Simulation summary

1. WTa6Ti (No. 200), Mn on the Ti site (Mn_Ti), 1 of 4 replaced: DFT-r2SCAN substitution energy E_sub -0.09 eV
2. TiHf5C6 (No. 123), Zr on the Hf site (Zr_Hf) (site 3 of 3), 1 of 20 replaced: vdW-DF2 substitution energy E_sub 0.16 eV
3. orthorhombic magnesium silicon nitride (No. 33), Pt on the Si site (Pt_Si), 1 of 8 replaced: PET-OMat-S (machine-learned potential) substitution energy E_sub 7.90 eV
4. clinopyroxene FeLiSi2O6 (No. 15), Ge on the Fe site (Ge_Fe), 1 of 4 replaced: mBEEF (remark: not the ground state; doubtful: it includes the strain energy of another functional's geometry) substitution energy E_sub 0.14 eV
5. B1 niobium carbide, S on the C site (S_C), 1 of 27 replaced: PET-OMAD-S (machine-learned potential) substitution energy E_sub 0.11 eV
6. Bi2Sb4S2Te7 (P3m1), Cl substituting for Te (site 5 of 7), 1 in 21: SOGGA (remark: doubtful: it includes the strain energy of another functional's geometry) substitution energy E_sub -0.28 eV
7. GeBi4Te7 (No. 164), Rh on the Bi site (Rh_Bi) (site 2 of 2), 1 of 16 replaced: rVV10 substitution energy E_sub 0.63 eV
8. BaLa2Se3 (P-3m1), Cl substituting for Se (next to 3 Ba and 3 La), 1 in 12: SevenNet-0 (machine-learned potential) substitution energy E_sub 0.42 eV
9. HgCdS2 (No. 33), Se on the S site (Se_S) (site 2 of 2), 1 of 16 replaced: MS0 (remark: doubtful: it includes the strain energy of another functional's geometry) substitution energy E_sub 0.00 eV
10. Al2Bi2SrO7 (No. 155), Sn on the Bi site (Sn_Bi), 1 of 8 replaced: DFT-HSE06 substitution energy E_sub 0.32 eV
11. Al8CuCoRu6 (No. 123), Au on the Co site (Au_Co), 1 of 4 replaced: DFT-PBEsol substitution energy E_sub -0.33 eV
12. Ba3SiCl2 (No. 71), Te on the Cl site (Te_Cl), 1 of 10 replaced: DFT-HSE06 (remark: doubtful: it includes the strain energy of another functional's geometry) substitution energy E_sub 0.85 eV
13. Mo4S3SeTe4 (P3m1), Br substituting for Te (site 1 of 4), 1 in 12: rev-vdW-DF2 substitution energy E_sub -0.15 eV
14. CuBO2 (No. 122), Al on the B site (Al_B), 1 of 10 replaced: DFT-PBEsol substitution energy E_sub -1.52 eV
15. LaRu4B4 (P42/n), Ca substituting for La, 1 in 4: DFT-r2SCAN substitution energy E_sub 1.10 eV
16. InPt6Cr (No. 123), Pb on the In site (Pb_In), 1 of 4 replaced: r²SCAN+rVV10 (remark: doubtful: it includes the strain energy of another functional's geometry) substitution energy E_sub 1.42 eV
17. Cd2Zn2S3Se (Fmm2), Te substituting for S (site 2 of 2), 1 in 12: MACE-MPA-0+D3(BJ) (machine-learned potential) substitution energy E_sub 1.13 eV
18. L12 Rh3Ta, Sn on the Ta site (Sn_Ta), 1 of 8 replaced: WC (remark: doubtful: it includes the strain energy of another functional's geometry) substitution energy E_sub 1.30 eV
19. GaTi2N (No. 194), Nb on the Ti site (Nb_Ti), 1 of 16 replaced: DFT-HSE06 substitution energy E_sub 0.92 eV
20. Ti2TaC3 (No. 164), N on the C site (N_C) (next to 3 Ta and 3 Ti), 1 of 12 replaced: r²SCAN+SOC substitution energy E_sub -1.38 eV
21. ramsdellite-type titanium dioxide, Mg on the Ti site (Mg_Ti), 1 of 8 replaced: DFT-r2SCAN substitution energy E_sub 6.20 eV
22. NbTe4 (niobium tetratelluride) (No. 15), Bi on the Nb site (Bi_Nb), 1 of 6 replaced: mBEEF (remark: doubtful: it includes the strain energy of another functional's geometry) substitution energy E_sub 2.54 eV
23. Ba2FeNbO6 (barium iron niobate) (No. 123), Ti on the Nb site (Ti_Nb), 1 of 4 replaced: DFT-PBEsol (remark: not the ground state; doubtful) substitution energy E_sub -0.42 eV
24. Ag2Pd7Ba3 (No. 12), In on the Ag site (In_Ag), 1 of 6 replaced: r²SCAN-L (remark: doubtful: it includes the strain energy of another functional's geometry) substitution energy E_sub -0.61 eV